DFT results

Crystal; Symmetry; Case; Theory; Remark; Electron effective mass [m₀]
CH6BF4N3; R3m; at 6 GPa; HISS; -; 1.77
TlSeS; #14; -; TASK; -; 0.62
C₃₂H₂₂CuN₈O₄S₄; #1; at 2 GPa; r²SCAN+D3(BJ); -; 2.55
tetragonal scheelite BiVO4; I41/a; -; PBEsol; -; 1.05
Cs2LiScCl6; Fm-3m; -; LDA; doubtful; 2.46
Cs₂LiIrO₆; #225; -; PBEsol; -; 0.84
defect chalcopyrite CdAl2S4; I-4; -; PBEsol; -; 0.26
CaGeSe₂O₈; #166; -; EV93; -; 0.51
C₁₀H₆B₂F₄N₄; #12; at 4 GPa; rVV10; -; 3.60
MgGaF₅; #15; -1.2% (100) biaxial strain; HSE06; -; 0.56
Sc3YGaN5; Imm2; -; LDA; doubtful; 0.25
In2TaNbO8; P2; -; LAK; doubtful; 1.56
C₄H₂₀Cl₆Ir₂O₆; #2; +1.6% (001) biaxial strain; rVV10; doubtful; 3.41
C₄H₆N₄O₃S₂; #2; biaxially strained by -1.5% in the (100) plane, cell otherwise fixed; rVV10; -; 2.71
BaCrO₄; #88; uniaxial strain ε = -1% along [100]; TM; -; 3.16
M'-LuTaO₄; -; -1% (100) biaxial strain; r²SCAN; -; 1.94
ZrTeHI; #160; -; r²SCAN+D3(BJ); -; 0.66
NOIF4; I4cm; at 1 GPa; PBEsol+D3(BJ); -; 2.03
Na₄LiI₅; #166; biaxially strained by +2% in the (112̄0) plane, cell otherwise fixed; PBEsol; -; 0.27
Ga₂InB₂As₅; #44; -; r²SCAN; doubtful: the gap is so narrow that the bands may be inverted; 0.35
ZnGa₃AsTe₄; #1; -; r²SCAN; -; 0.13
La₂GeCl₂; #166; -; LDA (VWN); -; 0.34
CsAcTe₂; #194; -; PBEsol; -; 0.48
PbCdTe₂; #156; -; r²SCAN; -; 0.33